Simulation summary

- gas-phase dissociation TiCl3(NHtBu) → TiCl3 + NHtBu: r2SCAN-D4//ωB97X-D3(BJ) (remark: not checked against measurements) bond dissociation energy at 0 K 3.43 eV
- gas-phase dissociation Zr(OMe)4(NH3) → Zr(OMe)3(NH3) + OCH3: PBE0-D3(BJ)//ωB97X-D3(BJ) (remark: not checked against measurements) bond dissociation energy at 0 K 4.60 eV
- the gas-phase dissociation GaFBr2 → GaFBr + Br: r2SCAN-D4//ωB97X-D3(BJ) (remark: not checked against measurements) bond dissociation energy at 0 K 3.51 eV
- gas-phase dissociation NiCl2(thf) → NiCl(thf) + Cl, thf: tetrahydrofuran: PBE0-D3(BJ)//ωB97X-D3(BJ) (remark: not checked against measurements) bond dissociation energy at 0 K 3.40 eV
- gas-phase dissociation TaCl5(py) → TaCl5 + pyridine, py: pyridine: ωB97M-V//ωB97X-D3(BJ) (remark: not checked against measurements) bond dissociation energy at 0 K 1.31 eV
- F atom loss from gaseous PdF2 to form PdF: ωB97M-V//ωB97X-D3(BJ) (remark: not checked against measurements; a ground state's spin is unsure) bond dissociation energy at 0 K 2.94 eV
- the gas-phase dissociation Al(O)Me → AlO + CH3: CCSD(T)//ωB97X-D3(BJ) (remark: not checked against measurements) bond dissociation energy at 0 K 3.12 eV
- H atom loss from gaseous BH(NH2)2 to form B(NH2)2: B2GP-PLYP-D3(BJ)//ωB97X-D3(BJ) (remark: not checked against measurements) bond dissociation energy at 0 K 4.49 eV
- gas-phase dissociation RhMe(CO)3 → RhMe(CO)2 + CO: ωB97M-V//ωB97X-D3(BJ) (remark: not checked against measurements) bond dissociation energy at 0 K 1.39 eV
- gas-phase dissociation Hf(NMe2)3(NEtMe) → Hf(NMe2)3 + NEtMe: PBE0-D3(BJ)//ωB97X-D3(BJ) (remark: not checked against measurements) bond dissociation energy at 0 K 3.95 eV
- O atom loss from gaseous SnO(OH) to form Sn(OH): CCSD(T)//ωB97X-D3(BJ) (remark: not checked against measurements) bond dissociation energy at 0 K 3.50 eV
- gas-phase dissociation GaMePh → GaPh + CH3: PBE0-D3(BJ)//ωB97X-D3(BJ) (remark: not checked against measurements) bond dissociation energy at 0 K 1.44 eV
- Cl atom loss from gaseous PbOCl to form PbO: r2SCAN-D4//ωB97X-D3(BJ) (remark: not checked against measurements) bond dissociation energy at 0 K 2.11 eV
- gas-phase dissociation AsCl2(NEt2) → AsCl(NEt2) + Cl: B2GP-PLYP-D3(BJ)//ωB97X-D3(BJ) (remark: not checked against measurements) bond dissociation energy at 0 K 3.27 eV
- F atom loss from gaseous PtOF to form PtO: B2GP-PLYP-D3(BJ)//ωB97X-D3(BJ) (remark: not checked against measurements; a ground state's spin is unsure) bond dissociation energy at 0 K 3.68 eV
- gas-phase reaction Mn(allyl) → Mn + allyl: r2SCAN-D4//ωB97X-D3(BJ) (remark: not checked against measurements) bond dissociation energy at 0 K 1.54 eV
- gas-phase dissociation SiMe2(OMe) → SiMe2 + OCH3: PBE0-D3(BJ)//ωB97X-D3(BJ) (remark: not checked against measurements) bond dissociation energy at 0 K 3.74 eV
- the gas-phase dissociation MoCl2(OEt) → MoCl(OEt) + Cl: B2GP-PLYP-D3(BJ)//ωB97X-D3(BJ) (remark: not checked against measurements) bond dissociation energy at 0 K 4.27 eV
- gas-phase dissociation MoCp(CO)3 → Mo(CO)3 + Cp: B2GP-PLYP-D3(BJ)//ωB97X-D3(BJ) (remark: not checked against measurements) bond dissociation energy at 0 K 4.05 eV
- reaction AuCl(PH3)(g) → AuCl(g) + PH3(g): ωB97M-V//ωB97X-D3(BJ) (remark: not checked against measurements) bond dissociation energy at 0 K 2.26 eV
- vapor-phase Si2F6 splitting into two neutral SiF3 species, parent molecule: hexafluorodisilane: B2GP-PLYP-D3(BJ)//ωB97X-D3(BJ) (remark: not checked against measurements) bond dissociation energy at 0 K 3.62 eV
- H atom loss from gaseous SiH2(CF3) to form SiH(CF3): ωB97M-V//ωB97X-D3(BJ) (remark: not checked against measurements) bond dissociation energy at 0 K 2.70 eV
- the gas-phase dissociation VO(OMe) → VO + OCH3: r2SCAN-D4//ωB97X-D3(BJ) (remark: not checked against measurements) bond dissociation energy at 0 K 3.67 eV
- gas-phase dissociation La(OMe) → La + OCH3: r2SCAN-D4//ωB97X-D3(BJ) (remark: not checked against measurements; an atom's spin-orbit lowering may be too small) bond dissociation energy at 0 K 4.66 eV
- gas-phase dissociation Co(allyl)(CO)2 → Co(allyl)(CO) + CO: r2SCAN-D4//ωB97X-D3(BJ) (remark: not checked against measurements; the double hybrid and the other functionals disagree) bond dissociation energy at 0 K 2.15 eV
- the gas-phase dissociation GaMe2(iPr) → GaMe2 + iPr: B2GP-PLYP-D3(BJ)//ωB97X-D3(BJ) (remark: not checked against measurements) bond dissociation energy at 0 K 2.80 eV
- reaction C2F3(g) → CF2(g) + CF(g), parent molecule: trifluorovinyl radical: PBE0-D3(BJ)//ωB97X-D3(BJ) (remark: not checked against measurements) bond dissociation energy at 0 K 3.17 eV
- gas-phase dissociation Ir(iPr-amd)(CO) → Ir(CO) + iPr-amd, iPr-amd: N,N'-diisopropylacetamidinato: B2GP-PLYP-D3(BJ)//ωB97X-D3(BJ) (remark: not checked against measurements) bond dissociation energy at 0 K 3.96 eV
- reaction V(OH)4(g) → V(OH)3(g) + OH(g): r2SCAN-D4//ωB97X-D3(BJ) (remark: not checked against measurements) bond dissociation energy at 0 K 4.18 eV
- gas-phase dissociation BuPO3H2 → CH2CH2P(O)(OH)2 + C2H5, parent molecule: butylphosphonic acid: ωB97M-V//ωB97X-D3(BJ) (remark: not checked against measurements) bond dissociation energy at 0 K 3.74 eV
- gas-phase dissociation GeMe3(CF3) → GeMe3 + CF3: r2SCAN-D4//ωB97X-D3(BJ) (remark: not checked against measurements) bond dissociation energy at 0 K 3.29 eV
- reaction TeBr(NH2)(g) → TeBr(g) + NH2(g): ωB97M-V//ωB97X-D3(BJ) (remark: not checked against measurements) bond dissociation energy at 0 K 2.27 eV